Crystal, Space group, System, Functional, Result
BaPtBi3, Pmn21, -, hybrid DFT (HSE06), DOS near E_F (about ±0.2 eV) 0.409 states/eV per atom
AuTeH, P1̄, "neutral V_{H}, 36-atom cell, from the pure elements", rVV10, formation enthalpy 1.2 eV